{"compound": "tetragonal SrHfO3", "space_group": "I4/mcm", "method": "DFT-r2SCAN", "hole mass (in the ab plane) [m_e]": 3.0, "hole mass (along c) [m_e]": 1.7}
{"compound": "Ta4MnFe3", "space_group": "P4/mmm", "method": "DFT-r2SCAN", "remark": "metallic, and in good metals electrons carry most of the heat", "bulk over shear modulus": 2.33, "longitudinal sound speed [km/s]": 5.05, "transverse sound speed [km/s]": 2.64, "mean sound speed [km/s]": 2.95, "Debye temperature [K]": 362, "minimum lattice thermal conductivity [W/(m K)]": 0.98}
{"compound": "AgEuSeF", "space_group": "P4/nmm, No. 129", "method": "DFT-r2SCAN", "absorption of a small sphere in water (400 to 700 nm) [μm²/μm³]": 3.6, "absorption of a small sphere in water (700 to 1350 nm) [μm²/μm³]": 4.3}
{"compound": "PtMo2", "space_group": "C2/m, No. 12", "method": "DFT-r2SCAN", "permittivity at 633 nm (ε1)": -2.3, "permittivity at 633 nm (ε2)": 39}
{"compound": "Ta", "space_group": "P-421m", "method": "DFT-r2SCAN", "remark": "metallic, and in good metals electrons carry most of the heat", "electronic thermal conductivity by Wiedemann Franz at 300 K [W/(m K)]": 3.7, "bulk over shear modulus": 3.12, "longitudinal sound speed [km/s]": 4.23, "transverse sound speed [km/s]": 2.00, "mean sound speed [km/s]": 2.26, "Debye temperature [K]": 254, "minimum lattice thermal conductivity [W/(m K)]": 0.66, "experiment": "Ta (Im-3m): longitudinal speed of sound 4.1 km/s (polycrystal, 293 K), transverse speed of sound 2.031 km/s (298 K, quasi-isotropic), Debye temperature 231 K (calorimetric)"}
{"compound": "Cu2Ni4Si7", "space_group": "C2/m, No. 12", "method": "DFT-r2SCAN", "shear modulus [GPa]": 75.3, "Young's modulus [GPa]": 196, "Poisson ratio": 0.30, "density [g/cm³]": 5.47, "hydrostatic bulk modulus [GPa]": 162, "universal anisotropy index": 0.58}
{"compound": "AgF", "space_group": "P-6m2", "method": "DFT-r2SCAN", "electrons per atom (filled shells, Ag 4d)": 9.9, "band centre from the valence band top (filled shells, Ag 4d) [eV]": -1.39, "electrons per atom (filled shells, F 2p)": 5.7, "band centre from the valence band top (filled shells, F 2p) [eV]": -3.73}
{"compound": "SnP4O12", "space_group": "C2/c, No. 15", "system": "119Sn nuclear gamma resonance (NGR) spectrum", "method": "DFT-r2SCAN", "isomer shift against CaSnO3 or SnO2 (Sn) [mm/s]": -0.43, "quadrupole splitting (Sn) [mm/s]": 0.63, "field gradient Vzz (Sn) [×10²¹ V/m²]": -7.65, "field gradient's asymmetry (Sn)": 0.06}
{"compound": "Pt2Ge3", "space_group": "P21/m, No. 11", "method": "DFT-r2SCAN", "width of hyperbolic range [eV]": 0.00, "mean interband ε2 from 800 to 2500 nm": 35}
{"compound": "PaCrBi2O6", "space_group": "P1, No. 1", "method": "r²SCAN+U", "formation energy [eV/atom]": -2.2}
{"compound": "AuFeSb6", "space_group": "C2/m, No. 12", "method": "r²SCAN+rVV10", "states at Fermi level with spin-orbit coupling [per eV per atom]": 0.38}
{"compound": "Sn5Ni2", "space_group": "C2/c, No. 15", "method": "DFT-r2SCAN", "nearest neighbours (Ni–Sn) [Å]": 2.60}
{"compound": "InZn3Au4La2", "space_group": "P-4m2, No. 115", "method": "DFT-r2SCAN", "field gradient Vzz (La) [×10²¹ V/m²]": 5.37, "field gradient's asymmetry (La)": 0.14, "quadrupole coupling size (La) [MHz]": 26.8, "highest NQR line (La) [MHz]": 5.72, "field gradient Vzz (In) [×10²¹ V/m²]": -4.83, "field gradient's asymmetry (In)": 0.00}
{"compound": "PtLa2As2", "space_group": "P63/mmc, No. 194", "method": "r²SCAN+rVV10", "shear modulus [GPa]": 42.1, "Young's modulus [GPa]": 110, "Poisson ratio": 0.31, "density [g/cm³]": 8.23, "hydrostatic bulk modulus [GPa]": 93.4, "universal anisotropy index": 0.17}
{"compound": "Ga2PdSr2", "space_group": "C2/m, No. 12", "method": "DFT-r2SCAN", "absorption of a small sphere in water (400 to 700 nm) [μm²/μm³]": 31, "absorption of a small sphere in water (700 to 1350 nm) [μm²/μm³]": 5.6}
{"compound": "AlPt3La2Si4", "space_group": "P-4m2, No. 115", "method": "DFT-r2SCAN", "mean Bader basin volume (La) [Å³]": 20.3, "mean Bader basin volume (Pt) [Å³]": 24.3, "mean Bader basin volume (Al) [Å³]": 8.5, "mean Bader basin volume (Si) [Å³]": 15.5}
{"compound": "BaYAuSe2S", "space_group": "Cmcm", "method": "r²SCAN+rVV10", "electrons per atom (filled shells, Ba 5p)": 6.0, "band centre from the valence band top (filled shells, Ba 5p) [eV]": -12.96, "electrons per atom (filled shells, Y 4d)": 1.9, "electrons per atom (filled shells, Au 5d)": 9.6, "band centre from the valence band top (filled shells, Au 5d) [eV]": -3.91, "electrons per atom (filled shells, Se 4p)": 4.9}
{"compound": "C9H7NS", "space_group": "P212121, No. 19", "method": "r²SCAN+SOC", "valence spin splitting [meV]": 0.00, "conduction spin splitting [meV]": 1}
{"compound": "In3Pd2Ca3", "space_group": "P-62m, No. 189", "method": "DFT-r2SCAN", "plasma frequency [eV]": 4.40, "rms Fermi velocity [×10⁵ m/s]": 6.17, "resistivity times mean free path [×10⁻¹⁶ Ω m²]": 19.2, "lowest plasma frequency [eV]": 3.58, "highest plasma frequency [eV]": 5.70, "resistivity times mean free path along best axis [×10⁻¹⁶ Ω m²]": 11.4}
{"compound": "C15H19NO", "space_group": "P-1", "method": "r²SCAN+rVV10", "nearest neighbours (H–N) [Å]": 1.03, "nearest neighbours (C–H) [Å]": 1.08, "nearest neighbours (C–O) [Å]": 1.24, "nearest neighbours (C–C) [Å]": 1.33}
{"compound": "WPrBa2O6", "space_group": "C2/m, No. 12", "method": "DFT-HSE06", "remark": "4f levels left out", "calculated least direct gap [eV]": 1.01}
{"compound": "AuNi2Ti", "space_group": "Pmmn, No. 59", "method": "DFT-r2SCAN", "interband ε2 (0.5 eV)": 40, "interband ε2 (0.75 eV)": 36, "interband ε2 (1 eV)": 33, "interband ε2 (1.25 eV)": 34, "interband ε2 (1.5 eV)": 31, "interband ε2 (2 eV)": 30}
{"compound": "GeVSe3", "space_group": "P-1, No. 2", "method": "r²SCAN+rVV10", "field gradient Vzz (Ge) [×10²¹ V/m²]": -7.67, "field gradient's asymmetry (Ge)": 0.09, "quadrupole coupling size (Ge) [MHz]": 36.3, "highest NQR line (Ge) [MHz]": 6.05, "field gradient Vzz (V) [×10²¹ V/m²]": 5.58, "field gradient's asymmetry (V)": 0.26}
{"compound": "SnHfSe4", "space_group": "P2/m, No. 10", "method": "r²SCAN+rVV10", "bulk modulus [GPa]": 33}
{"compound": "GdRbFr2F6", "space_group": "Fm-3m, No. 225", "method": "DFT-r2SCAN", "electron density of states mass [m_e]": 0.29, "effective density of conduction states at 300 K [per cm³]": 4e+18, "distance to the next conduction band of its spin [eV]": 0.42, "distance to the conduction bottom of the other spin [eV]": 0.05, "hole mass [m_e]": 8.0, "hole density of states mass [m_e]": 26}
{"compound": "Ir6Rh2Fe3", "space_group": "P-1, No. 2", "method": "DFT-r2SCAN", "states at the Fermi level [per eV per atom]": 0.78}
{"compound": "Sr2Pd2Pt", "space_group": "Immm", "method": "DFT-r2SCAN", "interband ε2 (3 eV)": 11, "interband ε2 (5 eV)": 5.0}
{"compound": "In2TlLi3O6", "space_group": "C2/m, No. 12", "method": "r²SCAN+SOC", "r2SCAN gap with the coupling [eV]": 2.15}
{"compound": "Al2SeO6", "space_group": "Pnnm, No. 58", "method": "DFT-r2SCAN", "field gradient Vzz (Al) [×10²¹ V/m²]": -0.33, "field gradient's asymmetry (Al)": 0.88, "quadrupole coupling size (Al) [MHz]": 1.16, "highest NQR line (Al) [MHz]": 0.314, "field gradient Vzz (Se) [×10²¹ V/m²]": -7.99, "field gradient's asymmetry (Se)": 0.14}
{"compound": "Au4CuGe", "space_group": "C2/m, No. 12", "method": "DFT-r2SCAN", "colour CIELAB (L*)": 84, "colour CIELAB (a*)": 1, "colour CIELAB (b*)": 3, "colour CIELAB (C*)": 3}
{"compound": "MgAl2Te3Se", "space_group": "P1", "method": "r²SCAN+rVV10", "elastic constant (C24) [GPa]": 2.9, "elastic constant (C25) [GPa]": 0.5, "elastic constant (C26) [GPa]": 1.3, "elastic constant (C34) [GPa]": 2.8, "elastic constant (C35) [GPa]": -2.9, "elastic constant (C36) [GPa]": 0.2}
{"compound": "W4Sc2Si5", "space_group": "Ibam, No. 72", "method": "DFT-r2SCAN", "plasma frequency [eV]": 2.46, "rms Fermi velocity [×10⁵ m/s]": 2.89, "resistivity times mean free path [×10⁻¹⁶ Ω m²]": 25.8, "lowest plasma frequency [eV]": 1.92, "highest plasma frequency [eV]": 3.07, "resistivity times mean free path along best axis [×10⁻¹⁶ Ω m²]": 17.8}